With DFT (PBEsol), we obtain for BaCaLa2O5 (Immm) an electron band mass of 0.77 m₀. With r2SCAN meta-GGA, we obtain for MgHgTeSe (Cm) an electron band mass of 0.12 m₀. Calculations on Ba3Ga2O6 (I4/mmm) with rSCAN yield an electron band mass of 0.38 m₀. With DFT (PBEsol), we obtain for Cd2Si2P3Bi (C2) an electron band mass of 0.13 m₀. With EV93, we obtain for Al2BN2P (Imm2) an electron band mass of 0.35 m₀. Calculations on Ba4Ra2As3I3 (P-1) with r2SCAN meta-GGA (remark: doubtful) yield an electron band mass of 0.46 m₀. With BEEF-vdW, we obtain for Cd5ZnS4Se2 (Pmm2) an electron band mass of 0.10 m₀. Calculations on In2GaAlO6 (P-6m2) with r2SCAN meta-GGA yield an electron band mass of 0.26 m₀. With DFT (PBEsol), we obtain for In2Ga3N5 (R3m) (remark: doubtful: the gap is so narrow that the bands may be inverted) an electron band mass of 0.05 m₀. With DFT (PBEsol), we obtain for Zn2SnGePAs3 (P1) (remark: doubtful: the gap is so narrow that the bands may be inverted) an electron band mass of 0.02 m₀. Calculations on InPS3Se (P1) with revTPSS (remark: doubtful) yield an electron band mass of 0.35 m₀. With HSEsol, we obtain for CaPb2WO6 (C2/m) an electron band mass of 0.76 m₀. With mBEEF, we obtain for LiHfIrSn (F-43m) an electron band mass of 5.60 m₀. Calculations on NaRa2O6I (Fm-3m) with WC yield an electron band mass of 0.43 m₀. Calculations on LaSbO4 (I41/a) with WC yield an electron band mass of 0.45 m₀. With r2SCAN meta-GGA, we obtain for SrZrAsPO8 (Cm) (remark: doubtful) an electron band mass of 1.46 m₀.